DFT results

tetragonal Mn2Sb in No. 129 by r²SCAN (remark: the magnetic order is undecided) → maximum magnetic moment on an individual atom 4.24 μ_B, net magnetization 0.18 T, magnitude of the spin polarisation of the Fermi-level density of states 52 %, energy by which FM order is favored over the best competing order -70 meV per magnetic atom [experiment: ordered moment = 3.87 μB (Cu2Sb type, for Mn, M(II) site), saturation magnetisation = 0.29 T (293 K)]
ReSnF8 in No. 123, transition: Néel by r2SCAN linear response, mean field → Néel temperature in the mean-field approximation (linear response) 527 K